crystal	symmetry	case	functional	remark	surface formation energy [J/m^2]
(1 0 0)-oriented WMo10 surface	C2/m	4.8 Å film	MACE-MPA-0 (machine-learned potential)	-	2.85
BiO2 (bismuth dioxide)	C2/c	(0 0 1) surface, 11.9 Å film	PBEsol	-	1.11
(11-20)-oriented Y2ScN3 surface	P-3m1	6.7 Å film	SOGGA	doubtful: it includes the strain energy of another functional's geometry	2.22
(1 1 0)-oriented Sr3PbTe4 surface	P4/mmm	13.1 Å film	PET-OMAD-S (machine-learned potential)	-	0.26